First-principles data

[r2SCAN] hexagonal Cu1 La1 Si1 in P-6m2, no. 187: formation energy from the elements = -0.66 eV/atom
[PBE] cubic Pt3 Th1 in Pm-3m, no. 221: mean atomic volume = 19.0 Å^3/atom
[r2SCAN] cubic Co4 Fe3 Ge1 in Im-3m, no. 229: crystal density = 8.54 g/cm³, decomposition energy (negative if stable) = 16 meV per atom, cohesive energy per atom = 4.79 eV/atom, electronic density of states at the Fermi level N(EF) = 0.27 per eV per atom
[r²SCAN+rVV10] orthorhombic Bi1 Cs2 Sb2 Tl1 in Cmcm, no. 63: mean atomic volume = 37.6 Å^3/atom
[r²SCAN+rVV10] monoclinic Cl2 Fe1 in C2/m, no. 12: formation energy from the elements = -1.15 eV/atom [observed: Cl2 Fe1 (trigonal, R-3m): formation enthalpy -342 kJ/mol]
[r2SCAN] monoclinic Au1 F6 Pt1 in C2/c, no. 15: site magnetic moment (max.) = 0.54 μ_B, net magnetization = 0.00 T, energy gain of the FM state over the most stable alternative spin configuration = -19 meV per magnetic atom
[r2SCAN] monoclinic Bi2 O5 Tc1 in C2/c, no. 15: magnetic moment per atom = 0.00 μB per atom
[the RPA on formation and cohesion (on PBE's orbitals)] cubic H6 K2 Pt1 in Fm-3m, no. 225: RPA formation energy = -0.40 eV/atom
[r2SCAN] orthorhombic Cr1 F4 Li1 in Cmmm, no. 65: crystal density = 3.54 g/cm³, decomposition energy (negative if stable) = 12 meV per atom, cohesive energy per atom = 4.56 eV/atom
[r²SCAN+U] orthorhombic Ca1 Cr1 Na2 O4 in Pmn21, no. 31 (remark: the magnetic order is undecided): magnetic moment per atom = 0.25 μB per atom
[r2SCAN] CsNp2O7 in P21: mean atomic volume = 18.1 Å^3/atom
[PBE] CsNi3S4 in P6/mmm: magnetic moment per atom = 0.12 μB per atom
[r²SCAN+U+rVV10] 1T-MnO2 in P-3m1, no. 164: magnetic moment per atom = 1.00 μB per atom
[r²SCAN+rVV10] cubic S4 Sc2 Zn1 in Fd-3m, no. 227: mean atomic volume = 20.4 Å^3/atom
[r2SCAN] orthorhombic C1 Si2 Th1 Ti2 in Pmma, no. 51: mean atomic volume = 16.6 Å^3/atom
[r2SCAN] BaAuRuO5 in Imma: formation energy from the elements = -1.44 eV/atom
[PBE] rhombohedral Ba3 Gd4 O9 in R3, no. 146: magnetic moment per atom = 0.00 μB per atom
[PBE] hexagonal B10 P2 V7 in P-6m2, no. 187: shear modulus = 216 GPa, elastic modulus (E) = 507 GPa
[r²SCAN+rVV10] monoclinic Al4 Hg2 Po3 Te5 in Pm, no. 6: formation energy from the elements = -0.33 eV/atom
[r²SCAN+rVV10] monoclinic Br1 Cl1 Pd1 in C2/m, no. 12: magnetic moment per atom = 0.00 μB per atom
[r²SCAN+rVV10] orthorhombic F3 O1 Ta1 in Immm, no. 71: crystal density = 6.72 g/cm³, decomposition energy (negative if stable) = 105 meV per atom, cohesive energy per atom = 6.11 eV/atom
[r2SCAN] orthorhombic As1 Li1 Ni1 O4 in Imma, no. 74: site magnetic moment (max.) = 1.65 μ_B, net magnetization = 0.00 T, energy gain of the FM state over the most stable alternative spin configuration = -17 meV per magnetic atom
[r²SCAN+U+rVV10] orthorhombic Ag2 Br4 Fe1 in Pmn21, no. 31 (remark: the magnetic order is undecided): magnetic moment per atom = 0.00 μB per atom
[r2SCAN] hexagonal B4 Np1 V1 in P6/mmm, no. 191: mean atomic volume = 9.5 Å^3/atom
[PBE] NaLiSb2O4 in Pc: formation energy from the elements = -1.52 eV/atom
[vdW-DF3-opt2] monoclinic Au1 Bi2 Cl3 S2 in C2/m, no. 12: crystal density = 6.77 g/cm³, decomposition energy (negative if stable) = 67 meV per atom
[HSE06, on r²SCAN+rVV10's cells] vacancy-ordered double perovskite K2PdCl6 in Fm-3m, no. 225: dE_g/dP (HSE06) = -94.7 meV per GPa
[HSE06] benitoite-type BaZrSi3O9: calculated smallest valence-to-conduction band separation at the same k-point = 6.58 eV
[r²SCAN+rVV10] Tl2ZnFe(CN)6 in Fm-3m: crystal density = 4.23 g/cm³, decomposition energy (negative if stable) = 193 meV per atom, cohesive energy per atom = 5.27 eV/atom
[HSEsol] orthorhombic Cu2 Hf1 Hg1 Te4 in Pma2, no. 28: magnetic moment per atom = 0.00 μB per atom
[r2SCAN] CoGaS2Cl in C222: mean atomic volume = 21.5 Å^3/atom
[r2SCAN] TlFeF6 in Fm-3m: formation energy from the elements = -2.26 eV/atom